Computed values

crystal  space group  method  result
rhombohedral Cr3Cu2SbS8  R-3m  DFT (r2SCAN)  antimony 5p occupation number per atom 2.4; sulfur 3p occupation number per atom 4.7; occupied S 3p band center relative to the Fermi level -3.61 eV
trigonal NbAgTeO6  P-31c  DFT (r2SCAN)  tellurium 5p occupation number per atom 1.2; Te 5p-band center vs. VBM (occupied states) -6.77 eV; oxygen 2p occupation number per atom 4.9; O 2p-band center vs. VBM (occupied states) -3.82 eV
triclinic RhSi4As4  P1  DFT (r2SCAN)  rhodium 4d occupation number per atom 8.3; occupied Rh 4d band center relative to the Fermi level -4.00 eV; silicon 3p occupation number per atom 2.5; arsenic 4s occupation number per atom 1.6; occupied As 4s band center relative to the Fermi level -12.37 eV; arsenic 4p occupation number per atom 3.5
trigonal Pd2CaSrAs2  P-3m1  DFT (r2SCAN)  palladium 4d occupation number per atom 9.4; occupied Pd 4d band center relative to the Fermi level -2.87 eV; arsenic 4s occupation number per atom 1.7; occupied As 4s band center relative to the Fermi level -10.85 eV; arsenic 4p occupation number per atom 4.2; occupied As 4p band center relative to the Fermi level -2.57 eV
orthorhombic Zn4Ag4Sr3  Immm  DFT (r2SCAN)  silver 4d occupation number per atom 9.9; occupied Ag 4d band center relative to the Fermi level -5.16 eV; zinc 3d occupation number per atom 10; occupied Zn 3d band center relative to the Fermi level -7.49 eV
cubic InZnCuLa  F-43m  DFT (r2SCAN)  zinc 3d occupation number per atom 9.9; occupied Zn 3d band center relative to the Fermi level -7.76 eV; indium 5s occupation number per atom 1.2; occupied In 5s band center relative to the Fermi level -5.96 eV; indium 5p occupation number per atom 2.6; occupied In 5p band center relative to the Fermi level -2.47 eV
monoclinic GaInZnTe2Se2  C2  r²SCAN+rVV10  zinc 3d occupation number per atom 10; Zn 3d-band center vs. VBM (occupied states) -6.80 eV; indium 5s occupation number per atom 1.1; In 5s-band center vs. VBM (occupied states) -6.02 eV; indium 5p occupation number per atom 1.7; gallium 4s occupation number per atom 1.1
monoclinic GaAuBa2N  P2_1/m  r²SCAN+rVV10  gallium 4p occupation number per atom 1.9; occupied Ga 4p band center relative to the Fermi level -2.72 eV; nitrogen 2p occupation number per atom 4.5; occupied N 2p band center relative to the Fermi level -2.52 eV
monoclinic MoFeLaCaO6  Pc  r²SCAN+U  lanthanum 5d occupation number per atom 1.2; La 5d-band center vs. VBM (occupied states) -4.34 eV; lanthanum 4f occupation number per atom 0.2; La 4f-band center vs. VBM (occupied states) -3.29 eV; iron 3d occupation number per atom 5.7; Fe 3d-band center vs. VBM (occupied states) -6.67 eV
monoclinic MoLa2SiO8  P2_1/c  DFT (r2SCAN)  silicon 3p occupation number per atom 0.9; Si 3p-band center vs. VBM (occupied states) -3.55 eV; oxygen 2p occupation number per atom 4.8; O 2p-band center vs. VBM (occupied states) -2.44 eV
fluorite-type RaF2  -  DFT (r2SCAN)  fluorine 2p occupation number per atom 5.8; F 2p-band center vs. VBM (occupied states) -0.57 eV
monoclinic Pd3CeAs2  C2/m  DFT (r2SCAN)  arsenic 4s occupation number per atom 1.6; occupied As 4s band center relative to the Fermi level -11.81 eV; arsenic 4p occupation number per atom 3.6; occupied As 4p band center relative to the Fermi level -4.03 eV
tetragonal AuKO  I4/mmm  DFT (r2SCAN)  potassium 3p occupation number per atom 6.0; K 3p-band center vs. VBM (occupied states) -13.15 eV; gold 5d occupation number per atom 9.4; Au 5d-band center vs. VBM (occupied states) -3.05 eV; oxygen 2p occupation number per atom 5.1; O 2p-band center vs. VBM (occupied states) -3.07 eV
monoclinic UCe2Rb3Se6  C2/m  r²SCAN+rVV10  rubidium 4p occupation number per atom 6.0; Rb 4p-band center vs. VBM (occupied states) -12.16 eV; cerium 5d occupation number per atom 1.7; cerium 4f occupation number per atom 1.2; Ce 4f-band center vs. VBM (occupied states) -0.66 eV; uranium 6d occupation number per atom 1.9
monoclinic CrZnAs2O7  P2_1/c  r²SCAN+U  zinc 3d occupation number per atom 9.9; Zn 3d-band center vs. VBM (occupied states) -6.31 eV; chromium 3d occupation number per atom 4.3; Cr 3d-band center vs. VBM (occupied states) -1.42 eV; arsenic 4s occupation number per atom 0.5; As 4s-band center vs. VBM (occupied states) -11.36 eV
CrMnCoSi  F-43m  DFT (r2SCAN)  silicon 3p occupation number per atom 3.2; occupied Si 3p band center relative to the Fermi level -4.59 eV